First-principles data

| Compound | Space group | Case | Method | Remark | Result |
|---|---|---|---|---|---|
| h-BN | P63/mmc | C on B's site next to a vacancy of B, at the measured lattice, charge 0, spin 1, about Cs symmetry, nucleus: N with 1 C at 1.30 Å and 1 B at 1.45 Å, 2.77 Å from the atom with the most spin | DFT-HSE06 | not fully relaxed | net p spin on the atom (in its PAW sphere) 0.157 electrons |
| IrSi | Pnma, no. 62 | solute Rh atoms, chemical-potential range limited by precipitation of the pure elements or by vacancies forming spontaneously, without other compounds as competing phases | PBEsol on r2SCAN geometries | the same calculation in r2SCAN missed its lab check; this route is in doubt | equilibrium activation energy of diffusion by Ir vacancies, from its most stable site (Ir-rich) 4.71 eV; equilibrium activation energy of diffusion by Si vacancies, from its most stable site (Ir-rich) 4.69 eV; equilibrium activation energy of diffusion by Ir vacancies, from its most stable site (Si-rich) 3.26 eV; equilibrium activation energy of diffusion by Si vacancies, from its most stable site (Si-rich) 9.05 eV |
| CH3OH* → CH3O* + H* on Mo(110) precovered with 2.9 (CH3)3CN/nm² | - | 1.75 nm² of surface per periodic cell | rev-vdW-DF2 | - | O-H distance in the transition state (breaking bond) 1.14 Å; magnitude of the transition state's imaginary frequency (rigid slab) 605 cm-1; net Bader charge on the adsorbate in the transition state -0.33 e; zero-point correction to the forward barrier -0.16 eV |
| Mg_Ti defect at a depth of 1.3 Å in Si-terminated C49-TiSi2(021) | - | a < c < b, off-site Mg after relaxation | r2SCAN+rVV10 on rescaled rev-vdW-DF2 geometries | the same calculation in rev-vdW-DF2 missed its lab check on pure metals; the real surface would probably be partly covered by its own adatoms | substitution energy (Mg taken from solid Mg, Ti returned to solid Ti) 1.92 eV; segregation energy (from the like site 4.5 Å deep, negative if this site is favored) -1.10 eV |
| the reaction Ru(C2H5)Cp(CO)* → Ru(C2H5)(CO)* + (Cp)* on Ru(10-11) | - | - | harmonic transition-state theory on rev-vdW-DF2 | this method missed its lab check on barriers; a bond is so stretched that an adsorbate may be little more than its pieces; only an estimate, as no saddle converged | log10 of the forward rate constant in s⁻¹ (200 °C) 11.7; log10 of the forward rate constant in s⁻¹ (300 °C) 11.9; log10 of the forward rate constant in s⁻¹ (400 °C) 12.0 |
| NH2 adsorbate on Ni2Al3(10-11), Al-terminated | - | - | rev-vdW-DF2 | - | net Bader charge on the adsorbate -0.87 e; work function change on adsorption (one adsorbate per 1.21 nm²) -0.28 eV; highest harmonic wavenumber of the adsorbate 3401 cm-1 |
| the gas-phase dissociative electron attachment e⁻ + Mo(allyl)2 → Mo(allyl)⁻ + allyl | - | - | CCSD(T)//ωB97X-D3(BJ) | not checked against measurements; a ground state's spin is unsure | thermochemical threshold energy at 0 K 2.57 eV |
| NbAl3 | I4/mmm | Cd migration by the vacancy mechanism, on Al's site, paired with a vacancy of Al | optB86b-vdW on r2SCAN geometries | not checked against measurements | solute-vacancy binding energy (positive if they attract) -0.07 eV |